Computed values

A C atom (in C9H22N3, which has no bond to the surface; bonded to 3 H and C; one of 4 alike) of reacted N,N'-diisopropyl-N'',N''-dimethylguanidine (turned into C9H22N3 (with H from the slab, with no bond to the surface)) on (101)-oriented α-cristobalite SiO₂ with a single-silanol surface concentration of 4.9 × 10¹⁴ cm⁻² (adsorbate coverage of 0.61 per nm²) was studied in PBEsol ΔSCF on r2SCAN+rVV10 geometries (remark: not checked against measurements; other products may be lower), where its core-level C 1s binding-energy shift (relative to C bonded to 3 H and C in gaseous Hguan, 1.52 Å from its heavy neighbour) equals 0.89 eV. Within r2SCAN ΔSCF on r2SCAN+rVV10 geometries, a C atom (bonded to 3 H and C; one of 2 alike) of intact adsorbed AlMe2(OiPr) on adsorbate-free Ru (0001) facet (adsorbate coverage of 0.99 per nm²) (remark: not checked against measurements; at best metastable, as a reacted form is lower) is found to have a core-level C 1s binding-energy shift (relative to C bonded to 3 H and C in gaseous AlMe2(OiPr), after adding the adsorbate-free surface's work function) of -0.49 eV, an initial-state part of the C 1s shift (relative to C bonded to 3 H and C in gaseous AlMe2(OiPr), after adding the adsorbate-free surface's work function) of 1.41 eV and a final-state (screening) part of the C 1s shift (relative to C bonded to 3 H and C in gaseous AlMe2(OiPr), after adding the adsorbate-free surface's work function) of -1.90 eV.